Simulation summary

Calculations on the reaction HfCl4 → HfCl3* + Cl* at a full inhibitor layer of butanethiol (bound by BuSH → C4H9S* + H*; 5.1 per nm²) on clean TiSi2(001) with the C54 structure (1.57 nm² cell, gas at 10 Pa) with transition-state theory on rev-vdW-DF2//r2SCAN+rVV10 (remark: not checked against measurements; an unconfirmed saddle; the inhibitors move aside, over an unknown barrier; the slab has a lower form; with estimated vibrations) yield a log10 of the rate constant of the reaction from the adsorbed state in s⁻¹ (250 °C) of -11.9.
With r2SCAN-D4//ωB97X-D3(BJ), we obtain for gaseous CF3COOH (name: trifluoroacetic acid) (remark: this method's mean absolute error is over its lab check's limit; the ion is at best metastable) an adiabatic electron affinity of 0.11 eV.
With r2SCAN+rVV10, we obtain for the etch step (*Si)3Si• + HF(g) → (*Si)3SiF + H(g) (the dangling bond taking F from HF) on Si(111) capped by a monolayer of F, one on each topmost Si (1.15 nm² cell) a length of the new Si-F bond in the product of 1.60 Å.
Calculations on an H atom (neighbours Ga at 1.60 Å (which has 3 O); nearest O at 2.62 and 2.77 Å) at an O vacancy holding one H (charge 0; as H on metal; the missing O was bonded to 1 In, 1 Ga and 1 Zn; nearest metals Ga at 1.8 Å, In at 2.0 Å, Zn at 2.5 Å, Zn at 2.8 Å and Ga at 3.6 Å) in amorphous InGaZnO4 with r²SCAN (remark: not checked against measurements; a learned potential made the glass; it may ionize in a larger cell; this form is never the stable one in HSE06) yield an isotropic ¹H hyperfine coupling of 108 MHz, a principal ¹H hyperfine value (smallest in size) of 104 MHz, a principal ¹H hyperfine value (middle in size) of 106 MHz and a principal ¹H hyperfine value (largest in size) of 115 MHz.